First-principles data

With RPBE, we obtain for atomic N adsorbed on bare Re(0001) (coverage 0.95 per nm²) a shortest N-Re bond length between adsorbate and surface of 1.97 Å.